Relaxed structures from a DFT study of a Si vacancy near the interface of HfO2/SiO2 on Si(001)

They can include metastable forms and reference structures, such as a clean host or a free molecule. Learned potentials proposed many of the starting structures, and made any amorphous part.

A periodic cell (H4Hf33O130Si121, charge -4), relaxed in r2SCAN:
288
Lattice="10.8885 0 0 0 10.8885 0 1.0762 -0.3654 37.9438" pbc="T T T"
O 2.821 2.781 0.147
O 8.277 8.159 0.189
Si 3.999 3.907 0.307
Si 9.427 9.31 0.273
Si 1.565 1.78 0.449
Si 1.959 7.105 0.402
Si 7.157 7.024 0.515
Si 4.057 9.45 0.473
Si 7.466 1.844 0.603
Si 9.134 3.628 0.65
Si 0.187 8.187 1.58
Si 2.793 0.12 1.677
Si 8.448 0.059 1.732
Si 5.63 2.837 1.689
Si 2.99 5.517 1.741
Si 8.251 5.439 1.834
Si 5.591 8.241 1.775
Si 0.069 2.81 1.878
Si 4.227 1.469 3.049
Si 1.496 9.565 3.031
Si 1.519 4.211 3.101
Si 9.709 6.848 3.056
Si 6.993 9.625 3.079
Si 9.749 1.334 3.214
Si 6.872 4.162 3.21
Si 4.304 6.846 3.169
Si 5.592 0.083 4.414
Si 2.876 8.227 4.433
Si 8.305 8.204 4.449
Si 0.221 -0.014 4.514
Si 8.309 2.749 4.463
Si 2.895 2.853 4.469
Si 0.163 5.533 4.469
Si 5.591 5.522 4.608
Si 1.57 1.418 5.806
Si 6.936 1.426 5.818
Si 9.675 4.137 5.811
Si 1.529 6.858 5.819
Si 9.689 9.539 5.814
Si 4.276 9.583 5.797
Si 6.915 6.917 5.946
Si 4.173 4.242 5.961
Si 8.325 0.03 7.127
Si 11.067 2.757 7.146
Si 2.909 0.036 7.158
Si 5.589 2.8 7.183
Si 8.325 5.497 7.206
Si 11.072 8.204 7.162
Si 2.889 5.718 7.373
Si 5.43 8.205 7.355
Si 9.729 1.339 8.479
Si 4.31 1.367 8.533
Si 1.554 4.129 8.482
Si 9.758 6.808 8.548
Si 1.769 9.329 8.473
Si 7.008 9.547 8.491
Si 6.888 4.194 8.566
Si 3.637 7.463 9.196
Si 8.326 2.719 9.849
Si 2.961 2.783 9.834
Si 11.159 10.756 9.752
Si 5.696 -0.007 9.885
Si 11.121 5.427 9.905
Si 5.443 5.64 9.896
Si 8.36 8.159 9.871
Si 1.611 1.289 11.027
Si 1.835 6.783 10.996
Si 4.385 9.265 10.972
Si 9.721 4.031 11.187
Si 7.014 6.756 11.231
Si 9.784 9.477 11.22
Si 7.062 1.313 11.273
Si 4.363 4.075 11.28
Si 3.028 -0.111 12.249
Si 11.115 2.573 12.398
Si 0.372 8.076 12.429
Si 5.711 2.664 12.639
Si 8.379 5.391 12.565
Si 2.983 5.461 12.585
Si 5.73 8.16 12.605
Si 8.395 -0.1 12.659
Si 1.569 3.97 13.688
Si 1.718 9.524 13.699
Si 4.294 1.185 13.812
Si 9.829 6.763 13.843
Si 9.831 1.265 13.904
Si 7.037 4.054 14.023
Si 4.3 6.874 14.015
Si 7.063 9.436 14.134
Si 2.67 2.42 15.009
Si 10.974 5.115 15.032
Si 0.603 0.102 15.13
Si 8.765 2.905 15.168
Si 3.333 8.723 15.203
Si 5.144 10.352 15.197
Si 5.902 5.733 15.285
Si 8.329 7.79 15.398
O 1.612 1.308 15.58
O 9.866 4.038 15.659
O 7.152 6.7 15.714
H 0.879 5.74 16.115
O 3.13 3.209 16.366
O 8.241 2.112 16.506
H 5.38 -0.044 16.587
O 11.257 10.187 16.55
O 5.165 5.419 16.714
O 2.563 8.636 16.691
O 9.001 8.017 16.896
Si 1.346 9.326 17.544
O 6.553 3.55 17.815
Si 2.652 3.29 17.915
Si 7.904 2.672 17.987
O 1.129 3.901 18.043
O 10.109 5.84 17.96
Si 5.368 4.616 18.093
Si 9.858 7.432 18.154
O 11.293 8.182 18.204
O 9.279 3.404 18.488
O 2.726 1.824 18.556
O 3.886 4.14 18.58
Si 10.566 4.423 18.63
O 1.994 10.218 18.729
O 7.412 1.493 18.956
O 5.983 5.513 19.293
Si 2.147 0.719 19.583
O 9.049 7.656 19.572
O 6.713 10.005 19.916
O 0.649 1.25 19.954
O 9.205 0.217 20.236
Si 7.593 0.47 20.188
O 10.783 4.686 20.198
Si 6.43 5.148 20.813
O 3.01 0.576 20.916
Si 10.382 0.988 21.023
O 7.878 4.508 21.084
Si 9.266 7.935 21.165
Hf 6.048 8.765 21.293
O 5.329 4.127 21.452
O 6.418 6.631 21.494
O 10.476 8.869 21.455
O 7.247 1.078 21.627
O 3.33 5.726 21.712
O 10.004 2.378 21.841
Hf 9.793 4.424 21.834
O 4.176 8.21 21.869
O 7.935 8.537 21.989
O 2.87 3.144 22.134
O 9.376 6.546 22.056
Si 3.94 4.32 22.234
O 1.587 7.643 22.153
O 10.843 0.182 22.352
Si 3.057 7.157 22.379
O 5.5 10.204 22.551
Hf 3.191 1.126 22.904
Hf 0.715 9.206 23.083
O 11.321 4.758 23.154
Hf 7.63 6.623 23.311
O 2.575 9.932 23.273
O 5.1 1.956 23.4
Hf 6.665 0.806 23.511
O 1.438 1.785 23.613
O 6.491 5.027 23.838
O 3.933 4.527 23.904
Hf 10.385 1.507 23.955
O 8.397 2.027 23.982
O 8.875 4.865 23.952
O 5.911 7.616 23.999
O 3.378 7.191 24.052
Hf 4.441 9.199 24.079
Hf 1.914 3.669 24.233
O 11.473 7.814 24.629
Hf 10.488 5.989 24.714
O 8.742 7.466 24.766
O 10.625 10.585 24.766
O 6.167 10.143 24.902
O 3.707 0.384 24.96
Hf 7.481 3.605 25.009
Hf 5.059 5.958 24.989
O 10.967 3.039 25.297
Hf 4.44 2.335 25.439
O 6.561 1.684 25.517
O 1.402 5.487 25.488
O 5.606 4.089 25.992
Hf 2.153 7.339 26.004
O 3.695 8.816 25.994
O 2.64 3.023 26.067
O 6.681 6.361 26.339
O 3.775 6.074 26.532
O 8.54 9.818 26.517
O 9.797 6.036 26.6
Hf 6.716 -0.156 26.735
Hf 8.285 7.651 26.743
Hf 10.477 10.411 26.794
Hf 3.033 10.56 26.83
O 1.406 0.784 26.88
O 7.984 3.8 26.904
O 1.259 9.137 26.858
O 9.876 1.449 27.083
Hf 0.895 2.73 27.186
O 4.681 0.899 27.32
O 6.45 8.883 27.573
Hf 6.475 4.965 27.871
O 9.97 8.024 27.975
O 1.919 6.934 28.076
O 7.215 1.179 28.213
O 10.334 3.947 28.232
Hf 8.821 2.53 28.363
O 2.136 3.889 28.396
O 4.835 3.779 28.513
Hf 3.369 5.507 28.503
O 8.019 6.219 28.535
Hf 9.942 5.908 28.698
O 2.766 9.754 28.823
O 5.209 6.457 28.867
O 10.6 10.363 28.907
Hf 0.842 8.56 28.952
Hf 5.508 1.924 29.126
O 0.893 1.909 29.388
O 7.244 3.523 29.392
Hf 5.729 8.396 29.376
O 5.349 10.543 29.691
O 3.662 1.552 29.888
O 11.02 7.009 30.108
Hf 2.322 3.033 30.218
O 9.231 1.919 30.278
O 2.901 5.194 30.42
O 7.346 8.28 30.371
Hf 3.531 10.401 30.5
Hf 10.861 0.539 30.582
O 9.488 4.694 30.782
O 4.355 8.52 30.901
O 0.965 9.411 30.886
O 5.803 2.542 31.23
Hf 7.871 3.284 31.358
O 1.911 0.909 31.634
O 1.023 3.75 31.676
Si 7.681 8.467 31.935
Si 10.535 4.551 31.987
O 3.468 3.431 32.095
O 7.039 4.967 32.09
Hf 11.142 7.925 32.115
O 9.147 7.917 32.196
O 9.848 0.132 32.29
O 2.356 7.267 32.282
O 7.424 10.007 32.341
Si 4.804 2.648 32.516
Hf 2.477 5.237 32.464
O 7.783 1.769 32.638
O 11.197 5.876 32.628
O 3.186 9.89 32.731
O 6.485 7.638 32.76
Si 8.377 0.307 32.932
O 4.23 1.175 32.922
Hf 4.027 8.009 32.947
Si 2.721 0.527 33.009
O 4.703 6.001 32.963
O 9.76 3.642 33.12
Si 6.351 5.988 33.098
O 5.408 3.364 33.859
O 11.157 8.764 33.928
O 1.897 0.83 34.335
O 2.419 5.258 34.438
O 7.162 5.885 34.516
O 8.236 0.132 34.562
Si 9.962 3.494 34.768
O 3.395 7.681 34.825
O 11.484 2.932 35.121
O 8.762 2.567 35.293
O 9.608 4.966 35.327
O 9.226 7.513 35.25
O 3.456 2.588 35.352
Si 5.082 2.851 35.389
Si 2.424 6.517 35.45
Si 10.725 8.187 35.362
O 6.17 1.624 35.535
Si 1.931 1.996 35.472
Si 8.45 6.111 35.495
Si 7.783 1.299 35.584
O 11.797 7.034 35.73
O 5.405 3.853 36.637
O 10.771 9.262 36.613
O 1.842 1.297 36.93
O 2.844 5.962 36.922
O 7.814 6.055 36.988
O 8.114 0.838 37.086
H 5.778 9.653 37.199
H 10.682 3.684 37.258
O 4.03 7.971 37.924

A periodic cell (H4Hf33O130Si121, charge -4), relaxed in r2SCAN:
288
Lattice="10.8885 0 0 0 10.8885 0 1.0762 -0.3654 37.9438" pbc="T T T"
O 2.909 2.782 0.157
O 8.353 8.16 0.218
Si 4.084 3.914 0.311
Si 9.509 9.304 0.294
Si 2.058 7.111 0.403
Si 1.653 1.787 0.469
Si 4.151 9.454 0.49
Si 7.558 1.844 0.6
Si 7.265 6.999 0.552
Si 9.242 3.628 0.658
Si 0.294 8.194 1.579
Si 2.885 0.133 1.701
Si 8.534 0.063 1.738
Si 5.726 2.841 1.682
Si 3.076 5.519 1.751
Si 5.673 8.216 1.78
Si 0.172 2.827 1.912
Si 8.405 5.438 1.877
Si 1.573 9.581 3.04
Si 4.319 1.498 3.071
Si 1.63 4.227 3.15
Si 9.905 6.841 3.096
Si 7.076 9.609 3.059
Si 9.835 1.337 3.219
Si 6.983 4.149 3.197
Si 4.38 6.841 3.185
Si 5.668 0.064 4.396
Si 2.932 8.23 4.434
Si 8.443 8.202 4.385
Si 0.301 0.006 4.534
Si 8.412 2.748 4.474
Si 3.017 2.903 4.537
Si 5.688 5.488 4.58
Si 0.384 5.58 4.597
Si 1.652 1.447 5.826
Si 7.024 1.382 5.782
Si 9.806 4.144 5.807
Si 7.071 6.899 5.815
Si 9.755 9.536 5.799
Si 4.341 9.56 5.771
Si 1.813 6.892 6.03
Si 4.297 4.321 6.061
Si 8.351 -0.014 7.125
Si 5.656 2.728 7.123
Si 0.202 8.172 7.147
Si 2.958 0.014 7.153
Si 0.313 2.838 7.193
Si 8.384 5.46 7.155
Si 5.485 8.018 7.157
Si 3.518 6.087 7.82
Si 9.735 1.39 8.444
Si 6.937 9.458 8.413
Si 4.308 1.379 8.511
Si 6.991 4.065 8.492
Si 1.741 4.305 8.477
Si 9.742 6.797 8.527
Si 1.54 9.529 8.49
Si 5.382 5.378 9.6
Si 2.869 7.924 9.582
Si 5.645 -0.056 9.813
Si 11.006 -0.04 9.803
Si 8.319 2.667 9.828
Si 2.906 2.762 9.818
Si 8.283 8.127 9.821
Si 11.071 5.391 9.873
Si 1.518 1.34 11.039
Si 6.807 6.717 11.036
Si 4.257 9.357 11.007
Si 6.975 1.295 11.234
Si 4.298 4.049 11.222
Si 9.638 4.041 11.17
Si 1.53 6.801 11.171
Si 9.637 9.488 11.209
Si 2.916 -0.047 12.279
Si 11.02 2.612 12.41
Si 8.202 5.414 12.458
Si 2.921 5.468 12.535
Si 5.6 8.099 12.525
Si 11.041 8.131 12.532
Si 8.276 -0.091 12.649
Si 5.621 2.66 12.614
Si 1.493 4.008 13.672
Si 1.61 9.556 13.698
Si 4.209 1.211 13.835
Si 9.623 6.758 13.83
Si 9.727 1.273 13.89
Si 6.945 4.071 13.976
Si 4.2 6.856 13.996
Si 6.934 9.403 14.071
Si 2.58 2.461 15.007
Si 10.858 5.151 14.986
Si 0.511 0.142 15.119
Si 8.668 2.933 15.132
Si 3.224 8.71 15.165
Si 5.037 10.327 15.168
Si 5.793 5.712 15.281
Si 8.187 7.785 15.411
O 1.506 1.36 15.574
O 9.79 4.044 15.624
O 7.007 6.708 15.739
H 0.721 5.833 16.065
O 3.038 3.266 16.352
O 8.106 2.175 16.469
O 11.162 10.205 16.524
H 5.323 -0.121 16.566
O 2.446 8.601 16.643
O 5.075 5.367 16.707
O 8.872 8.039 16.9
Si 1.25 9.32 17.495
Si 2.562 3.337 17.901
O 6.456 3.543 17.913
Si 7.83 2.689 17.979
O 1.043 3.953 18.024
O 9.995 5.874 17.958
Si 5.28 4.634 18.126
Si 9.747 7.466 18.16
O 11.187 8.205 18.177
O 9.211 3.424 18.449
O 2.63 1.851 18.506
O 3.791 4.159 18.598
Si 10.476 4.459 18.614
O 1.931 10.223 18.649
O 7.439 1.449 18.909
O 5.879 5.572 19.3
Si 2.042 0.721 19.489
O 8.991 7.718 19.598
O 11.429 1.231 19.86
O 6.63 10.045 19.943
Si 7.519 0.498 20.205
O 10.686 4.7 20.184
O 9.115 0.203 20.382
O 2.922 0.568 20.821
Si 6.338 5.195 20.818
Si 10.362 0.989 21.028
O 7.788 4.519 21.021
Si 9.184 7.971 21.206
O 4.088 8.162 21.264
Hf 5.917 8.836 21.323
O 5.263 4.129 21.437
O 7.075 1.192 21.581
O 3.223 5.725 21.59
O 6.336 6.645 21.556
O 10.382 8.897 21.569
O 9.992 2.384 21.836
Hf 9.661 4.434 21.797
O 9.303 6.547 22.045
O 7.845 8.541 22.014
O 2.813 3.139 22.135
O 1.617 7.718 22.11
Si 3.851 4.36 22.167
Si 3.12 7.239 22.18
O 10.997 0.242 22.316
O 5.29 10.275 22.591
Hf 3.17 0.965 22.754
O 11.231 4.767 23.096
Hf 0.753 9.201 23.101
Hf 7.572 6.679 23.34
O 2.607 9.97 23.289
Hf 6.593 0.909 23.489
O 4.873 1.972 23.516
O 1.586 1.776 23.69
O 3.809 4.592 23.83
O 6.422 5.06 23.822
O 3.597 7.257 23.786
Hf 10.428 1.524 23.932
O 8.814 4.869 23.928
O 8.396 2.035 23.97
Hf 1.816 3.802 24.102
O 5.983 7.706 24.147
Hf 4.626 9.32 24.422
O 11.449 7.819 24.626
Hf 10.402 6.016 24.684
O 8.769 7.446 24.775
O 6.532 10.217 24.77
O 10.661 10.63 24.756
Hf 4.978 5.986 24.941
Hf 7.444 3.637 25.009
O 3.774 0.368 25.075
O 10.989 3.042 25.229
O 1.367 5.459 25.367
O 6.517 1.757 25.483
Hf 4.484 2.265 25.657
O 2.66 3.064 25.869
O 5.536 4.075 25.95
O 3.384 8.684 25.897
Hf 1.982 7.27 26.105
O 6.702 6.304 26.315
O 3.694 6.08 26.501
O 8.616 9.754 26.547
O 9.888 6.03 26.602
Hf 6.593 -0.256 26.741
Hf 8.331 7.645 26.782
Hf 10.481 10.433 26.794
O 1.545 0.782 26.922
O 7.979 3.772 26.893
Hf 3.126 10.408 26.921
O 1.174 9.095 26.966
O 9.968 1.478 27.058
Hf 0.955 2.689 27.13
O 4.688 1.126 27.368
O 6.667 8.743 27.62
Hf 6.513 4.983 27.866
O 1.816 6.819 28.126
O 9.939 7.928 28.104
O 7.247 1.157 28.166
O 10.387 3.909 28.213
O 2.253 3.767 28.337
Hf 8.848 2.495 28.353
O 4.893 3.802 28.526
Hf 3.388 5.462 28.495
O 8.056 6.136 28.554
Hf 9.993 5.861 28.745
O 5.201 6.458 28.833
O 2.776 9.668 28.899
O 10.58 10.35 28.924
Hf 11.679 8.539 29.018
Hf 5.588 1.944 29.133
O 0.925 1.878 29.42
O 7.287 3.489 29.399
Hf 5.803 8.362 29.373
O 5.398 10.485 29.58
O 3.754 1.519 29.941
Hf 2.369 2.974 30.219
O 11.039 6.961 30.189
O 9.249 1.892 30.274
O 2.899 5.141 30.396
O 7.379 8.194 30.431
Hf 3.619 10.371 30.516
Hf 10.881 0.516 30.603
O 9.548 4.66 30.789
O 4.461 8.518 30.94
O 0.914 9.394 30.933
O 5.856 2.548 31.251
Hf 7.916 3.265 31.37
O 1.962 0.879 31.645
O 1.078 3.715 31.686
Si 10.591 4.513 32
Si 7.715 8.439 31.983
O 3.517 3.413 32.105
O 7.114 4.962 32.123
Hf 11.17 7.883 32.159
O 9.884 0.145 32.328
O 2.415 7.237 32.276
O 9.18 7.899 32.273
O 7.462 9.995 32.337
Si 4.853 2.633 32.531
Hf 2.521 5.209 32.469
O 7.809 1.756 32.658
O 11.248 5.829 32.665
O 3.242 9.867 32.729
O 6.527 7.627 32.837
Si 8.405 0.295 32.948
O 4.285 1.156 32.934
Si 2.775 0.503 33.018
O 4.761 5.971 32.977
Hf 4.085 7.98 32.959
O 9.812 3.599 33.124
Si 6.409 5.965 33.141
O 5.461 3.348 33.874
O 11.224 8.734 33.967
O 1.97 0.8 34.358
O 2.474 5.243 34.445
O 8.255 0.106 34.575
O 7.218 5.855 34.563
Si 10.023 3.46 34.772
O 3.443 7.668 34.835
O 11.544 2.899 35.128
O 8.823 2.538 35.303
O 9.677 4.934 35.329
O 9.291 7.483 35.294
O 3.515 2.578 35.37
Si 5.139 2.845 35.405
Si 10.79 8.159 35.398
Si 1.995 1.973 35.489
Si 8.521 6.075 35.527
Si 2.485 6.498 35.463
Si 7.834 1.28 35.6
O 6.224 1.618 35.569
O 11.859 7.003 35.772
O 5.469 3.862 36.639
O 10.845 9.249 36.634
O 2.938 5.956 36.93
O 1.914 1.293 36.959
O 7.923 5.999 37.037
O 8.192 0.819 37.097
H 5.873 9.673 37.224
H 10.801 3.686 37.27
O 4.13 7.976 37.925

A periodic cell (H4Hf33O130Si121, charge -4), relaxed in r2SCAN:
288
Lattice="10.8885 0 0 0 10.8885 0 1.0762 -0.3654 37.9438" pbc="T T T"
O 2.811 2.705 0.138
O 8.26 8.072 0.177
Si 4.004 3.811 0.327
Si 9.405 9.225 0.294
Si 1.557 1.704 0.442
Si 1.939 7.015 0.413
Si 7.141 6.94 0.518
Si 4.042 9.352 0.467
Si 7.456 1.744 0.607
Si 9.122 3.53 0.639
Si 0.157 8.098 1.597
Si 2.769 0.019 1.655
Si 5.618 2.698 1.71
Si 2.995 5.436 1.741
Si 8.246 5.345 1.818
Si 5.579 8.155 1.782
Si 8.414 10.846 1.765
Si 0.057 2.725 1.874
Si 1.467 9.489 3.026
Si 4.225 1.286 3.062
Si 1.521 4.127 3.082
Si 9.669 6.761 3.082
Si 6.964 9.512 3.132
Si 9.739 1.249 3.215
Si 6.881 4.049 3.187
Si 4.297 6.769 3.179
Si 2.889 2.71 4.397
Si 2.863 8.18 4.421
Si 8.305 2.646 4.474
Si 0.175 5.459 4.456
Si 8.237 8.079 4.528
Si 0.193 10.791 4.531
Si 5.529 10.768 4.526
Si 5.62 5.419 4.571
Si 6.931 1.288 5.817
Si 1.563 1.353 5.793
Si 4.194 4.069 5.82
Si 9.709 4.051 5.782
Si 1.556 6.795 5.791
Si 9.657 9.45 5.837
Si 4.238 9.314 5.984
Si 6.811 6.783 6.058
Si 2.932 0.013 7.138
Si 0.228 2.741 7.146
Si 5.628 2.731 7.138
Si 8.381 5.42 7.159
Si 3.105 5.665 7.163
Si 0.207 8.145 7.161
Si 8.247 10.772 7.186
Si 4.971 7.504 7.821
Si 9.693 1.325 8.444
Si 1.669 4.204 8.407
Si 4.324 1.362 8.514
Si 7.012 4.074 8.512
Si 9.742 6.799 8.53
Si 6.829 9.337 8.479
Si 1.579 9.536 8.492
Si 5.681 5.664 9.624
Si 3.196 8.222 9.596
Si 11.076 0 9.806
Si 8.387 2.708 9.833
Si 3.002 2.84 9.788
Si 0.289 5.469 9.834
Si 5.749 0.025 9.85
Si 8.377 8.203 9.86
Si 1.607 1.416 11.02
Si 1.759 6.884 11.045
Si 9.749 4.104 11.148
Si 4.417 4.236 11.117
Si 7.035 6.8 11.181
Si 9.751 9.544 11.233
Si 4.377 9.562 11.157
Si 7.071 1.373 11.261
Si 3 0.115 12.365
Si 11.116 2.678 12.398
Si 8.399 5.475 12.54
Si 3.041 5.559 12.518
Si 11.227 8.186 12.472
Si 5.72 2.804 12.563
Si 5.727 8.196 12.577
Si 8.381 -0.028 12.667
Si 1.605 4.078 13.647
Si 1.714 9.626 13.718
Si 9.839 1.34 13.894
Si 4.336 1.366 13.857
Si 9.829 6.835 13.857
Si 7.064 4.135 13.992
Si 4.31 6.945 14.015
Si 7.052 9.493 14.113
Si 2.685 2.547 15.016
Si 11.002 5.196 15.021
Si 0.612 0.205 15.142
Si 8.781 2.983 15.15
Si 3.338 8.811 15.193
Si 5.149 10.446 15.178
Si 5.913 5.788 15.276
Si 8.319 7.858 15.399
O 1.627 1.419 15.563
O 9.904 4.099 15.638
O 7.146 6.768 15.728
H 0.898 5.804 16.121
O 3.099 3.338 16.384
O 8.246 2.2 16.492
H 5.416 0.004 16.579
O 11.272 10.305 16.575
O 5.184 5.451 16.707
O 2.563 8.712 16.681
O 8.993 8.097 16.899
Si 1.353 9.406 17.538
O 6.526 3.565 17.848
Si 2.641 3.377 17.934
Si 7.905 2.723 17.982
O 10.109 5.918 17.963
O 1.117 3.974 18.073
Si 5.366 4.664 18.096
Si 9.856 7.511 18.151
O 11.287 8.268 18.198
O 9.264 3.483 18.488
O 2.73 1.901 18.562
O 3.878 4.22 18.602
Si 10.55 4.499 18.635
O 2.02 10.278 18.73
O 7.459 1.516 18.94
O 5.996 5.561 19.291
Si 2.156 0.782 19.575
O 9.051 7.721 19.578
O 0.652 1.299 19.945
O 6.722 10.043 19.918
Si 7.604 0.509 20.189
O 10.76 4.752 20.207
O 9.213 0.244 20.273
Si 6.427 5.179 20.811
O 3.018 0.628 20.912
Si 10.402 1.024 21.028
O 7.87 4.532 21.093
Si 9.257 7.971 21.175
Hf 6.047 8.795 21.282
O 5.321 4.157 21.443
O 6.416 6.659 21.501
O 10.458 8.907 21.491
O 7.23 1.126 21.619
O 3.317 5.752 21.702
Hf 9.783 4.456 21.84
O 10.019 2.409 21.853
O 4.182 8.232 21.873
O 7.922 8.569 21.999
O 9.365 6.576 22.057
O 1.588 7.675 22.149
O 2.868 3.166 22.15
Si 3.934 4.351 22.227
O 10.903 0.227 22.347
Si 3.055 7.183 22.377
O 5.498 10.23 22.546
Hf 3.196 1.134 22.892
Hf 0.72 9.232 23.093
O 11.323 4.784 23.16
Hf 7.624 6.644 23.317
O 2.586 9.957 23.266
O 5.093 1.977 23.423
Hf 6.669 0.827 23.507
O 1.471 1.808 23.652
O 6.492 5.039 23.837
O 3.923 4.561 23.895
Hf 10.401 1.53 23.956
O 8.407 2.037 23.982
O 8.876 4.884 23.951
O 5.911 7.631 24.015
O 3.377 7.212 24.05
Hf 4.448 9.217 24.081
Hf 1.911 3.716 24.233
O 11.477 7.829 24.633
Hf 10.482 6.011 24.725
O 8.745 7.476 24.775
O 10.626 10.599 24.753
O 6.183 10.157 24.895
O 3.715 0.39 24.963
Hf 7.488 3.617 25.01
Hf 5.061 5.969 24.991
O 10.97 3.064 25.294
O 6.573 1.693 25.519
Hf 4.461 2.321 25.475
O 1.404 5.5 25.49
O 5.605 4.086 25.982
Hf 2.16 7.349 26.007
O 3.703 8.825 25.997
O 2.65 3.034 26.05
O 6.689 6.352 26.339
O 3.777 6.078 26.529
O 8.553 9.817 26.52
O 9.797 6.034 26.606
Hf 6.732 -0.165 26.736
Hf 8.288 7.648 26.755
Hf 10.488 10.419 26.789
Hf 3.037 10.56 26.842
O 1.415 0.789 26.863
O 7.987 3.799 26.905
O 1.262 9.139 26.86
O 9.885 1.455 27.07
Hf 0.901 2.734 27.183
O 4.688 0.907 27.312
O 6.462 8.875 27.568
Hf 6.481 4.96 27.875
O 9.967 8.01 27.992
O 1.932 6.94 28.077
O 7.225 1.174 28.207
O 10.34 3.944 28.229
Hf 8.83 2.526 28.365
O 2.146 3.881 28.386
O 4.844 3.768 28.505
Hf 3.37 5.504 28.503
O 8.016 6.211 28.541
Hf 9.94 5.898 28.714
O 2.765 9.759 28.829
O 5.211 6.448 28.861
O 10.606 10.36 28.894
Hf 0.838 8.55 28.959
Hf 5.522 1.923 29.135
O 0.899 1.901 29.373
O 7.251 3.51 29.393
Hf 5.732 8.385 29.375
O 5.361 10.533 29.678
O 3.673 1.545 29.88
O 11.032 6.988 30.108
Hf 2.327 3.021 30.213
O 9.241 1.91 30.273
O 2.908 5.175 30.413
O 7.345 8.248 30.367
Hf 3.55 10.394 30.503
Hf 10.869 0.526 30.578
O 9.492 4.683 30.777
O 4.363 8.51 30.898
O 0.944 9.395 30.886
O 5.808 2.527 31.229
Hf 7.879 3.266 31.367
O 1.915 0.89 31.619
O 1.025 3.733 31.668
Si 7.678 8.438 31.932
Si 10.537 4.532 31.985
O 3.472 3.411 32.089
O 7.034 4.947 32.081
Hf 11.138 7.908 32.129
O 9.144 7.887 32.19
O 9.848 0.109 32.273
O 2.356 7.248 32.277
O 7.424 9.983 32.319
Si 4.806 2.625 32.516
Hf 2.48 5.217 32.464
O 7.783 1.738 32.626
O 11.198 5.855 32.628
O 3.177 9.865 32.722
O 6.482 7.615 32.76
Si 8.378 0.276 32.92
O 4.23 1.144 32.894
Si 2.718 0.504 33
O 4.697 5.978 32.952
Hf 4.02 7.986 32.959
O 9.754 3.613 33.106
Si 6.345 5.963 33.095
O 5.409 3.326 33.864
O 11.138 8.737 33.94
O 1.891 0.8 34.32
O 2.419 5.22 34.428
O 8.242 0.085 34.543
O 7.152 5.848 34.51
Si 9.959 3.452 34.762
O 3.388 7.635 34.826
O 11.486 2.898 35.1
O 9.212 7.466 35.246
O 3.46 2.54 35.342
O 8.764 2.513 35.276
O 9.597 4.921 35.317
Si 5.088 2.796 35.395
Si 10.708 8.145 35.374
O 6.175 1.565 35.516
Si 1.929 1.958 35.468
Si 8.438 6.064 35.497
Si 2.414 6.47 35.455
Si 7.789 1.243 35.578
O 11.786 6.989 35.711
O 10.754 9.203 36.633
O 5.417 3.774 36.655
O 1.833 1.247 36.916
O 2.813 5.891 36.919
O 7.795 5.987 36.982
O 8.125 0.763 37.069
H 10.667 3.554 37.236
H 5.76 9.55 37.188
O 4.019 7.868 37.92
